First-principles data

N12 gives TiVNi₂Si₂Ge₂ in Fmmm (remark: doubtful: it includes the strain energy of another functional's geometry) an E_form of -0.53 eV/atom.
SevenNet-l3i5 (machine-learned potential) gives Zr₆C₂O in Pnnm an E_form of -0.97 eV/atom.